Calculated properties

Calculations on the band of the Al-O stretch of OH bonded to Al (2 modes per cell) at the reacting site after the step O-H* + MoO2Cl2 → O-MoO2Cl* + HCl on AlN(10-10), with one OH on each top Al and one H on each top N (0.9 nm² cell) with PBEsol (remark: the product may have lower forms) yield an avg. bond length (stretching bonds) of 1.745 angstrom.

Calculations on the second transition state in the aqueous oxidation of the Ge-Ge bond of GeH2(OH)-GeH3 (a cluster model of germanium) by H2SO5 (3 further explicit waters, etchant at 1 mol/L, its parts already together, multistep oxidation; at this point: H transfer) with B3LYP-D4/C-PCM yield a Ge–Ge_LG distance (LG: leaving group) of 2.436 angstrom and an abs(ν_imag) of 364 cm^-1.

Calculations on a vacancy of O next to a vacancy of O in beta-Ga2O3 [C2/m] (charge +1, spin 1/2, on the O site with 3 Ga at a mean 1.91 Å and the O site with 3 Ga at a mean 1.87 Å, about C1 symmetry) with r²SCAN on HSE06 geometries (remark: this charge is never the stable one) yield a total spin-up minus spin-down population of the Ga atoms of 0.67 electrons and a total spin-up minus spin-down population of the O atoms of 0.33 electrons.

Calculations on the transition state of the gas-phase silylation Ir(acac)(cod) + SiH2Cl2 → Ir(SiHCl2)(cod) + Hacac (singlet path, step 1 of 2; Hacac: acetylacetone (enol), acac: acetylacetonate, cod: 1,5-cyclooctadiene) with ωB97X-D3(BJ) yield a H–O separation for the bond created by the reaction of 2.36 angstrom and a MBO of the H–O bond that forms in the reaction of 0.00.

With r2SCAN, we obtain for GB diffusion of Zr in the Σ5 (210)[001] symmetric tilt GB of fcc Rh (remark: this method missed its lab check) an Em of the substitutional Zr–Rh vacancy pair along [001] of 2.11 eV, an Em of the substitutional Zr–Rh vacancy pair along [1-20] of 2.41 eV, a zirconium interstitial or interstitialcy migration barrier in the [001] direction of 1.76 eV and a zirconium interstitial or interstitialcy migration barrier in the [1-20] direction of 2.16 eV.

Calculations on cleavage along a (10-10) plane doped with Pt at Ta sites in TaN [P-6m2] (WC-type structure, 2.95 Pt per nm² or 1 per 4 primitive surface cells, neutral cell, cleaved between planes 1.70 Å apart, N-terminated on one side and Ta-terminated on the other) with r2SCAN (remark: r2SCAN probably overstates the clean faces' magnetism) yield a decohesion stress at 0.25 Å opening without atomic relaxation of 34.7 GPa, a decohesion stress at 0.45 Å opening without atomic relaxation of 42.0 GPa, a decohesion stress at 0.65 Å opening without atomic relaxation of 39.8 GPa, a decohesion stress at 0.9 Å opening without atomic relaxation of 31.7 GPa, a decohesion stress at 1.4 Å opening without atomic relaxation of 9.36 GPa and a decohesion stress at 2.2 Å opening without atomic relaxation of 2.45 GPa.

Calculations on chlorine-doped TiO2 in the anatase (I41/amd) structure (Cl on 3.12% of O sites, 1.8×10²¹ Cl atoms per cm³) (neutral dopants in periodic images, cell of undoped host at r2SCAN, Cs, no SOC) with LAK on r²SCAN geometries (remark: not checked against measurements) yield a VBM shift upon doping, with host-core alignment of -0.104 eV, a retained spectral weight at the valence band maximum (VBM) of 80 %, a Cl share of the VB edge of 1.5 %, a conduction-band shift ΔEc relative to the undoped crystal, aligned at the host cores of 0.093 eV, a Bloch spectral weight of the CB edge of 88 % and a Cl share of the CB edge of 0.1 %.

With harmonic transition-state theory on r²SCAN+rVV10//rev-vdW-DF2, we obtain for the reaction NiCl2* → NiCl* + Cl* on Ni/Si-terminated NiSi(111) precovered with 5.2 I per nm² (1.16 nm² cell) (remark: the same calculation in rev-vdW-DF2 missed its lab check on clean surfaces' barriers; the layer rearranges into a higher form than its reference, and a lower one may exist; the barrier may be too high, as the path starts above the reactants' lowest state; the saddle has no imaginary mode on a rigid slab; the saddle is mainly another motion than the bond's breaking) a log10 of the backward rate constant in site⁻¹ s⁻¹ at 300 °C and unit coverages of 3.2.